First-principles data

tetragonal Y-Ag-Cd compound Y4AgCd in P4/mmm by MACE-MPA-0 (machine-learned potential) → incompressibility 49 GPa
cubic B2InSc6Sn in Fm-3m by PET-OMAD-S (machine-learned potential) → transverse sound velocity vt of the polycrystalline aggregate 3.664 km/s, elastic Debye temperature θD 446.0 K
monoclinic strontium tin sulfide (SrSnS2) in Cm, cell parameters taken from SrSnSe2 by HSE06 → calculated bandgap energy 1.38 eV
orthorhombic Ta-Mo-Cu-Pt compound TaMoCuPt in Pmmm by r2SCAN → average volume per atom 15.0 Å3/atom
La2Cu in P-3m1 by r2SCAN (remark: without LO-TO splitting) → highest phonon wavenumber at q = 0 (without LO–TO splitting) 132 cm-1
tetragonal beryllium sulfide (BeS) in P4_2/mnm by PBEsol → G_Hill 45.36 GPa, E_VRH 116.3 GPa, C11 130.1 GPa, C12 68.55 GPa, C13 54.11 GPa
rhombohedral Ca2IO6Tl in R3 by LC-ωPBE → average volume per atom 15.5 Å3/atom
monoclinic Mn-Ni compound MnNi5 in P2/m by AM05 → density of electronic states g(E) within roughly 0.4 eV on either side of the Fermi level 1.389 states/eV per atom, spin polarization near the Fermi level -17.66 %, maximum spin magnetic moment on a single atom 3.017 Bohr magnetons
YZrB4 in P6/mmm by r2SCAN → average volume per atom 11.1 Å3/atom
orthorhombic lutetium aluminum tantalum oxide (LuAlTa2O8) in Imm2 by r2SCAN+D3(BJ) → average volume per atom 11.5 Å3/atom
monoclinic CN2O3Y6 in C2/m by BEEF-vdW → density of electronic states g(E) within roughly 0.4 eV on either side of the Fermi level 0.211 states/eV per atom, ΔE_mix vs. R-3m Y2NO and R-3m Y2CO -30.07 meV per atom
monoclinic ordered Sn0.1Si0.3Ge0.6 in Cm, at 2 GPa by r2SCAN → calculated bandgap energy 0.56 eV
monoclinic Cd3GaIn2P3Se3 in Cm by r2SCAN → average volume per atom 26.1 Å3/atom
tetragonal cobalt chromium selenide (Co2CrSe4) in P-42m, cell parameters taken from Co2CrS4 by PBEsol+DMFT → calculated bandgap energy 0.00 eV
trigonal lanthanum lutetium oxide (La3LuO6) in P3m1 by DD-RSH-CAM → calculated bandgap energy 6.63 eV
In2AlP2As in P3m1, -4.5% biaxial strain in the (0001) plane by r2SCAN → ε⊥ (normal to the (0001) plane) 2.616 %
MgSnAsSb in R3m by PBEsol → average volume per atom 30.5 Å3/atom
Sc2Te in I4/mmm, +3% biaxial strain in the (001) plane by WC → density of electronic states g(E) within roughly 0.2 eV on either side of the Fermi level 1.135 states/eV per atom
tetragonal potassium barium strontium antimonide (K2BaSrSb2) in P-4m2 by PBEsol → minimum optical phonon frequency ω_min at the Γ point (imaginary modes negative) 64.09 cm-1
tetragonal Zr-Pd-Zn compound Zr3Pd2Zn in P4mm by MACE-MPA-0 (machine-learned potential) → minimum optical phonon frequency ω_min at the Γ point (imaginary modes negative) 68.66 cm-1
tetragonal calcium aluminum silicide (CaAlSi) in I4_1md by r2SCAN → e-ph resistivity at 300 K (I ∥ ab) 70.95 micro-ohm cm, phonon-limited resistivity along the c axis at 300 K 78.27 micro-ohm cm, e-ph coupling constant 0.929, 300 K electron mean free path 2.818 nm
hexagonal rubidium silver telluride (RbAgTe) in P-6m2 by PET-MAD-S 1.6 (machine-learned potential) → minimum optical phonon frequency ω_min at the Γ point (imaginary modes negative) 62.08 cm-1, Tr(κL)/3 at 300 K 1.351 W/(m·K), lattice thermal conductivity κ⊥ (normal to c) at 300 K 1.688 W/(m·K), c-axis lattice thermal conductivity at 300 K 0.677 W/(m·K), Tr(κL)/3 at 300 K with zero isotopic mass variance 1.360 W/(m·K)
monoclinic Sc-Nb-Pt-Ni compound ScNb2Pt6Ni3 in C2/m by r2SCAN → density 14.93 g/cm^3, average nearest-neighbor distance ⟨dNN⟩ 2.706 Å, length of lattice vector a 9.445 Å, b 5.527 Å, unit cell dimension c 6.722 Å, interaxial angle β in the conventional cell 90.98 deg
monoclinic tantalum niobium vanadium nitride (TaNbVN3) in Cm by PBEsol → minimum optical phonon frequency ω_min at the Γ point (imaginary modes negative) 208.9 cm-1
rhombohedral Ta-V-Re compound Ta2V3Re in R-3m by LDA → density of electronic states g(E) within roughly 0.2 eV on either side of the Fermi level 0.459 states/eV per atom
BeZnTe2 in R3m, +3% biaxial strain in the (0001) plane by LDA → strain energy 16.05 meV per atom, ⟨σ∥⟩ (tension positive) 3.424 GPa
trigonal Li-Sr-Pb-Bi compound Li2SrPbBi2 in P-3m1 by r2SCAN → calculated bandgap energy 0.33 eV
trigonal Ba3S2Se in P-3m1 by PET-MAD-S 1.6 (machine-learned potential) → minimum optical phonon frequency ω_min at the Γ point (imaginary modes negative) 62.65 cm-1, Tr(κL)/3 at 300 K 4.347 W/(m·K), lattice thermal conductivity κ⊥ (normal to c) at 300 K 4.315 W/(m·K), c-axis lattice thermal conductivity at 300 K 4.412 W/(m·K), Tr(κL)/3 at 300 K with zero isotopic mass variance 4.383 W/(m·K)
In2PSb in Pmn21 by PET-OMAD-S (machine-learned potential) → average volume per atom 29.6 Å3/atom
trigonal AlB7N8 in P3m1, +1% biaxial (0001) strain at constant perpendicular cell length by PET-OMat-S (machine-learned potential) → strain energy 3.535 meV per atom, ⟨σ∥⟩ (tension positive) 8.462 GPa
trigonal AsH2O6PZr in P3 by rVV10 → E_form -1.93 eV per atom
trigonal La-Y-Pd-Ga compound LaYPd2Ga2 in P-3m1 by PBEsol → density of electronic states g(E) within roughly 0.2 eV on either side of the Fermi level 0.719 states/eV per atom, G_Hill 22.16 GPa, E_VRH 61.24 GPa, C11 162.4 GPa, C12 96.12 GPa, C13 65.11 GPa